Simulation summary

With DFT (LDA), we obtain for Cd2Mg2S3Te (space group P3m1, trigonal) (remark: doubtful: it includes the strain energy of another functional's geometry) an energy of formation of -0.95 eV/atom.
Calculations on HfZrO4 (space group Pc) with MACE-MPA-0 (machine-learned potential) yield an energy of formation of -3.61 eV/atom.